Formula, Symmetry, Case, Functional, Remark, Result
quartz (SiO2), "P3_221, no. 154", "substitutional N impurity at the O site, in its lowest form at each charge", HSE06, the supercell may bias an open shell's anisotropy; not checked against measurements, "shift of the defect formation energy on -1.5% hydrostatic volume change, q = +1, Fermi level pinned at the valence band maximum 13 meV; shift of the defect formation energy on +1.5% hydrostatic volume change, q = +1, Fermi level pinned at the valence band maximum -9 meV; formation energy at -2% (001) biaxial strain relative to the unstrained crystal, charge state +1, Fermi level at the valence band maximum 15 meV; formation energy at +2% (001) biaxial strain relative to the unstrained crystal, charge state +1, Fermi level at the valence band maximum 0 meV; ΔE_form (-1% strain, uniaxial stress ∥ [100], q = +1, E_F at VBM, most stable orientation) -4 meV; ΔE_form (+1% strain, uniaxial stress ∥ [100], q = +1, E_F at VBM, most stable orientation) -3 meV"
InGaZnO4 (amorphous), -, "O atom (bonded to 1 In, 1 Ga and 1 Zn; 2.93 Å from the defect) at an O vacancy holding one H (charge +1; as H on metal; the missing O was bonded to 1 In, 1 Ga and 1 Zn; nearest metals Zn at 1.9 Å, Ga at 2.0 Å, In at 2.2 Å, Ga at 2.6 Å and Ga at 2.9 Å)", r2SCAN, "such values missed their lab check; a learned potential made the glass; the sign means little, as η is near 1", ¹⁷O quadrupole coupling constant (C_Q) 5.26 MHz; electric-field-gradient (EFG) asymmetry η 0.97
hafnon (HfSiO4), -, "substitutional B impurity at the Si site, charge +1, spin 1, about C2v symmetry, nucleus: Hf with 8 O at 2.05 to 2.32 Å, 2.32 Å from the atom with the most spin, mean of 2 alike", DD-PBE0 on HSE06 geometries, "a lower, rearranged state exists", spin density integrated over the atom's Voronoi cell -0.007 electrons
bare (100)-oriented silicon surface with asymmetric dimers in a primitive (2×2) pattern, -, "surface Si atom (bonded to 3 Si, and to Si of the adsorbate; 0.3 Å below the adsorbate-free surface's top heavy atom) beside reacted SiBr4 (split into Br3Si (on Si) and Br (on Si)), coverage 0.85 per nm²", r2SCAN on r2SCAN+rVV10 geometries, other products may be lower, "atoms-in-molecules (AIM) charge on Si in the ground state 0.33 e; final-state Bader charge of Si, including the core-hole charge -1.44 e"
Mo(110) (clean surface), -, "reaction Mo(NtBu)2(NMe2)2 → Mo(NtBu)(NMe2)2* + NtBu* (Mo(NtBu)2(NMe2)2 = bis(tert-butylimido)bis(dimethylamido)molybdenum) at a full inhibitor layer of ethanol (bound by EtOH → C2H5O* + ½ H2; 5.9 per nm²), less one molecule per cell,, 1.54 nm² cell", optB88-vdW//r2SCAN+rVV10, "not checked against measurements; a product has no bond to the surface, and might desorb; the reference layer relaxed to a lower form", adsorbed-product state energy with respect to the isolated reactants 2.16 eV
isolated neutral Ti–Co atom pair, -, "lowest electronic state found, relative to the separate atoms", scalar-relativistic LDA, not checked against measurements, pair interaction energy at an interatomic distance of 0.5 Å 1056.7 eV; pair interaction energy at an interatomic distance of 0.6 Å 530.3 eV; pair interaction energy at an interatomic distance of 0.7 Å 279.4 eV; pair interaction energy at an interatomic distance of 0.8 Å 154.5 eV; pair interaction energy at an interatomic distance of 0.9 Å 87.41 eV; pair interaction energy at an interatomic distance of 1 Å 48.37 eV
Ti, P63/mmc, "randomly placed Al atoms on Ti sites, 12.0 per 100 lattice sites", PBEsol, -, minimum interatomic distance r_min for Al-Al pairs 2.77 Å; minimum Al–Ti nearest-neighbor distance 2.76 Å; minimum interatomic distance r_min for Ti-Ti pairs 2.73 Å
ordered inverse spinel Zn2SnO4, "P4_122, no. 91", "substitutional Bi impurity at the Zn site, on the 4c site with 4 O neighbours at a mean 1.99 Å", HSE06 + a hydrogenic model with r2SCAN's band mass, "spin-orbit coupling matters here, and is left out; the host's gap may be too narrow", donor level (0/1+) above E_v 3.30 eV; donor level (0/1+) below E_c 0.03 eV
gaseous ZnEt2(NCMe), -, name: (acetonitrile)diethylzinc, B2GP-PLYP-D3(BJ)//ωB97X-D3(BJ), not checked against measurements; the ion is at best metastable; a dipole-bound anion wouldn't show in this basis, EA_ad -0.12 eV
gas-phase protolysis RuCp2 + N2H4 → Ru(NH2NH)Cp + CpH, -, -, transition-state theory with Eckart tunneling on PBE0-D3(BJ)//ωB97X-D3(BJ), "the same calculation in ωB97M-V missed its lab check on rates; part of the path wasn't followed, so the barrier may be higher", log10(k_∞/cm³ molecule⁻¹ s⁻¹) at 100 °C -39.6; log10(k_∞/cm³ molecule⁻¹ s⁻¹) at 200 °C -33.8; log10(k_∞/cm³ molecule⁻¹ s⁻¹) at 300 °C -30.3; log10(k_∞/cm³ molecule⁻¹ s⁻¹) at 400 °C -27.8
aqueous [Fe(NH3)2(OH)(H2O)2]⁺ ion, -, "trigonal bipyramidal, quintet", B3LYP-D4/C-PCM with 12 explicit outer waters, -, mean iron–ammonia bond length 2.141 Å; average Fe–OH bond length 1.960 Å; mean Fe–O(H2O) bond length 2.234 Å; no. of H-bonds donated to outer H₂O 6; number of H-bonds accepted by the solute from the outer waters 4
(11-20)-oriented α-AlF3, -, "reaction Al* + 3 F* + 2 SiH4(g) → Al vacancy + AlH2F(g) + 2 SiH3F(g) at a top Al atom (originally bonded to 5 F), 1.39 nm² cell", r2SCAN+rVV10, this method missed its lab check on which materials etch, ΔE_rxn per atom removed (overall reaction) 5.43 eV
gas-phase dissociative electron attachment e⁻ + PH(iPr) → P(iPr) + H⁻, -, -, PBE0-D3(BJ)//ωB97X-D3(BJ), not checked against measurements, thermochemical threshold at 0 K 2.56 eV
a-TiO2 with a surface OH coverage of 4.1 per nm², -, "reaction O-H* + Ru(C6H6)(chd) → O-Ru(chd)(C6H6·H)* (Ru(C6H6)(chd) = (benzene)(1,3-cyclohexadiene)ruthenium), 1.46 nm² cell", optB88-vdW//r2SCAN+rVV10, r2SCAN+rVV10 missed its lab check on barriers; a lower path may exist; one patch of a glass that a learned potential made, surface reaction barrier starting from the adsorbed state 1.21 eV; apparent activation energy relative to the separated reactants -0.07 eV
Cu(111) (clean surface), -, "reaction Ta(NMe2)5 → Ta(NMe2)4* + NMe2* (Ta(NMe2)5 = pentakis(dimethylamido)tantalum), 0.88 nm² cell, gas at 10 Pa", transition-state theory on r2SCAN+rVV10, this method missed its lab check on sticking probabilities; crowded by its periodic images; with estimated vibrations, log10(ν / s⁻¹) of the reaction out of the adsorbed state at 250 °C 12.7; log10 of the forward rate constant from the adsorbed state (s⁻¹) at 250 °C 1.2
the gas-phase dissociative ionization e⁻ + IrCp(C2Me2)(CO) → Ir(C2Me2)(CO) + Cp⁺ + 2 e⁻, -, C2Me2: 2-butyne, PBE0-D3(BJ)//ωB97X-D3(BJ), not checked against measurements, thermochemical threshold at 0 K 11.98 eV